When LuIrSi [Pnma] is calculated with r2SCAN meta-GGA, the share of sunlight that a flat surface absorbs is 54 %, the plasmonic quality −ε1/ε2 at 633 nm is 0.00, the reflectance at 633 nm is 42 % and the transmittance of daylight through a film 10 nm thick is 31 %.
When Ti2Ag2Al [I4/mmm] is calculated with r2SCAN meta-GGA, the share of sunlight that a flat surface absorbs is 41 %, the plasmonic quality −ε1/ε2 at 300 nm is 0.04, the reflectance at 300 nm is 39 %, the transmittance of daylight through a film 10 nm thick is 23 %, the contrast of the reflectance between polarisations at 300 nm is 8 points and the ratio of the second-greatest to the greatest of the three principal plasma energies is 1.
When SrAlSi [P-6m2] is calculated with r2SCAN meta-GGA, the share of sunlight that a flat surface absorbs is 58 %, the plasmonic quality −ε1/ε2 at 633 nm is 0.00, the reflectance at 633 nm is 31 % and the transmittance of daylight through a film 10 nm thick is 42 %.
When Al6SiP [Fm-3m] is calculated with r2SCAN meta-GGA, the share of sunlight that a flat surface absorbs is 10 %, the plasmonic quality −ε1/ε2 at 532 nm is 2.21, the reflectance at 532 nm is 88 %, the transmittance of daylight through a film 10 nm thick is 8 % and the contrast of the reflectance between polarisations at 532 nm is 0 points.
When MgIn2 [P4/mmm] is calculated with r2SCAN meta-GGA, the share of sunlight that a flat surface absorbs is 11 %, the plasmonic quality −ε1/ε2 at 633 nm is 2.35, the reflectance at 633 nm is 89 % and the transmittance of daylight through a film 10 nm thick is 15 %.
When YMg2S3 [C2/m] is calculated with r2SCAN meta-GGA, the share of sunlight that a flat surface absorbs is 70 % and the transmittance of daylight through a film 200 nm thick is 6 %.
We ran r2SCAN meta-GGA on cubic Zr2C [Fd-3m] and found that its share of sunlight that a flat surface absorbs is 46 %, its plasmonic quality −ε1/ε2 at 450 nm is 0.00, its reflectance at 450 nm is 33 % and its contrast of the reflectance between polarisations at 450 nm is 0 points.
We ran r2SCAN meta-GGA on ZrFe2Si2 [I4/mmm] and found that its share of sunlight that a flat surface absorbs is 44 %, its transmittance of daylight through a film 200 nm thick is 0.0 %, its reflectance at 633 nm is 58 %, its plasmonic quality −ε1/ε2 at 633 nm is 0.00 and its contrast of the reflectance between polarisations at 633 nm is 5 points.
We ran r2SCAN+rVV10 on RbTh2Se6 [Immm] and found that its share of sunlight that a flat surface absorbs is 64 %, its plasmonic quality −ε1/ε2 at 633 nm is 0.00 and its reflectance at 633 nm is 33 %.
When PdPb2 [I4/mcm] is calculated with r2SCAN meta-GGA, the share of sunlight that a flat surface absorbs is 29 %, the plasmonic quality −ε1/ε2 at 633 nm is 0.65, the reflectance at 633 nm is 69 % and the transmittance of daylight through a film 10 nm thick is 20 %.
We ran r2SCAN meta-GGA on Mg3Pt3Ge2Sb [Imm2] and found that its share of sunlight that a flat surface absorbs is 28 %, its plasmonic quality −ε1/ε2 at 633 nm is 2.38, its reflectance at 633 nm is 81 % and its transmittance of daylight through a film 10 nm thick is 64 %.
When CaAuBi [F-43m] is calculated with r2SCAN meta-GGA, the share of sunlight that a flat surface absorbs is 53 %, the plasmonic quality −ε1/ε2 at 633 nm is 0.00, the reflectance at 633 nm is 48 % and the transmittance of daylight through a film 10 nm thick is 24 %.
We ran r2SCAN meta-GGA on TaSe2 [Fd-3m] and found that its share of sunlight that a flat surface absorbs is 58 %, its transmittance of daylight through a film 200 nm thick is 0.0 %, its reflectance at 633 nm is 33 %, its plasmonic quality −ε1/ε2 at 633 nm is 0.00 and its contrast of the reflectance between polarisations at 633 nm is 0 points.
We ran r2SCAN meta-GGA on Li2NiSi [R-3m] and found that its share of sunlight that a flat surface absorbs is 40 %, its plasmonic quality −ε1/ε2 at 633 nm is 0.56, its reflectance at 633 nm is 54 %, its transmittance of daylight through a film 10 nm thick is 49 %, its contrast of the reflectance between polarisations at 633 nm is 25 points and its mean ε2 of the transitions between bands from 800 to 2500 nm is 26.1.
When SrGaGe [P-6m2] is calculated with r2SCAN meta-GGA, the share of sunlight that a flat surface absorbs is 54 %, the plasmonic quality −ε1/ε2 at 800 nm is 0.00, the reflectance at 800 nm is 40 %, the transmittance of daylight through a film 10 nm thick is 35 % and the contrast of the reflectance between polarisations at 800 nm is 12 points.
When Li2AlSi3 [P-4m2] is calculated with r2SCAN meta-GGA, the share of sunlight that a flat surface absorbs is 53 %, the plasmonic quality −ε1/ε2 at 250 nm is 0.95, the reflectance at 250 nm is 66 % and the transmittance of daylight through a film 10 nm thick is 31 %.
When ScRhSb [Pnma] is calculated with r2SCAN meta-GGA, the share of sunlight that a flat surface absorbs is 52 %, the plasmonic quality −ε1/ε2 at 633 nm is 0.00 and the reflectance at 633 nm is 43 %.
When Fe2AlSi [Fm-3m] is calculated with r2SCAN meta-GGA, the share of sunlight that a flat surface absorbs is 49 %, the plasmonic quality −ε1/ε2 at 633 nm is 0.00, the reflectance at 633 nm is 46 %, the contrast of the reflectance between polarisations at 633 nm is 0 points and the ratio of the second-greatest to the greatest of the three principal plasma energies is 1.
When TiRh3 [Pm-3m] is calculated with r2SCAN meta-GGA, the share of sunlight that a flat surface absorbs is 33 %, the plasmonic quality −ε1/ε2 at 800 nm is 0.00, the reflectance at 800 nm is 63 % and the transmittance of daylight through a film 10 nm thick is 9 %.
We ran r2SCAN meta-GGA on MgBe13 [Fm-3c] and found that its share of sunlight that a flat surface absorbs is 44 %, its plasmonic quality −ε1/ε2 at 555 nm is 0.00, its reflectance at 555 nm is 62 %, its transmittance of daylight through a film 10 nm thick is 12 %, its contrast of the reflectance between polarisations at 555 nm is 0 points and its ratio of the second-greatest to the greatest of the three principal plasma energies is 1.
When Nb5Te4 [I4/m] is calculated with r2SCAN+rVV10, the share of sunlight that a flat surface absorbs is 47 % and the redness a* less yellowness b* is -4.
We ran r2SCAN meta-GGA on Mg3Au2 [P4/mbm] and found that its share of sunlight that a flat surface absorbs is 14 %, its plasmonic quality −ε1/ε2 at 250 nm is 0.59, its reflectance at 250 nm is 40 % and its transmittance of daylight through a film 10 nm thick is 30 %.
We ran r2SCAN meta-GGA on Cu2IrCl6 [R-3] and found that its share of sunlight that a flat surface absorbs is 84 % and its ratio of the second-greatest to the greatest of the three principal plasma energies is 1.
We ran r2SCAN meta-GGA on CaAu2Ge2 [I4/mmm] and found that its share of sunlight that a flat surface absorbs is 43 %, its plasmonic quality −ε1/ε2 at 633 nm is 0.00, its reflectance at 633 nm is 40 %, its transmittance of daylight through a film 10 nm thick is 33 %, its contrast of the reflectance between polarisations at 633 nm is 14 points and its ratio of the second-greatest to the greatest of the three principal plasma energies is 0.75.